Computed values

CrSi [Pm$\bar{3}$m, #221] (no spin) was studied in DFT (PBE), where its density equals 5.63 g/cm³, its cohesive energy equals 4.36 eV/atom and its states at Fermi level equals 1.91 per eV per atom. In the lab, CrSi (B20, P213) shows a density of 5.38 g/cm³.
Ru$_2$MgO$_6$ [P4$_2$/mnm, #136] was studied in r2SCAN meta-GGA, where its formation energy equals -1.53 eV per atom.